crystal  space group  system  theory  r_min(Si–Al), charge state q = 0 [Å]  off-centre displacement of the Si atom at charge 0 [Å]
Al2SbAs  P-4m2  Si at the As position, ordered phase of the alloy  DD-RSH-CAM  2.43  0.02